Calculated properties

At the HSE06 level, Rb$_{2}$Ga$_{2}$As$_{2}$O (C2/m, No. 12) (on the lattice of Rb2In2As2O) shows a theoretical band gap of 0.94 eV.

According to HSE12s, Pb3Cl2Br4 (P-3m1) has a theoretical band gap of 3.43 eV.

According to HSE06, NiCo$_{4}$Ge$_{2}$ (nickel cobalt germanide) (R-3m, No. 166) (+1.5% biaxial strain in the (0001) plane) has a theoretical band gap of 0.00 eV.

At the r2SCAN+rVV10 level, C$_{5}$H$_{4}$N$_{2}$O$_{3}$Se$_{2}$ (P-1, No. 2) (at 1.5 GPa) shows a theoretical band gap of 2.06 eV.

At the PBEsol+DMFT level, FeB (P-6m2) (+1.5% uniaxial strain along [1-100]) shows a theoretical band gap of 0.00 eV. Experiment gives unstrained FeB (Pnma) a band gap of 0 eV (a metal, no gap).

According to TASK, C14H10As4 (P-1) has a theoretical band gap of 1.25 eV.

At the Hartree-Fock level, Ba4Bi2Se (I4/mmm) shows a theoretical band gap of 5.06 eV.

At the r2SCAN level, intermetallic MoPd$_{5}$ (P-62m, No. 189) shows a theoretical band gap of 0.00 eV.

At the HSE06 level, NaCP (Cm, No. 8) (at 0.5 GPa) shows a theoretical band gap of 2.87 eV.

At the PBEsol+DMFT level, Sc3CoIn (P63/mmc) (-0.8% uniaxial strain along [1-100]) shows a theoretical band gap of 0.00 eV.

According to rVV10, C$_{10}$H$_{8}$N$_{2}$S$_{2}$ (P2$_{1}$/c, No. 14) has a theoretical band gap of 2.62 eV.

According to DD-r2SCANH, C$_{16}$H$_{8}$N$_{2}$ (P-1, No. 2) has a theoretical band gap of 3.00 eV.